Computed values

* As1 Cl1 I2 Mg3 (Pm): GLLB-SC electron band mass 0.30 m_e
* Sc2PdRh (P4/mmm): PET-OMAD-S (machine-learned potential) GH 39.70 GPa, E_Hill 107.7 GPa, elastic tensor component C11 161.8 GPa, elastic tensor component C12 105.2 GPa, elastic tensor component C13 108.0 GPa, elastic tensor component C33 159.6 GPa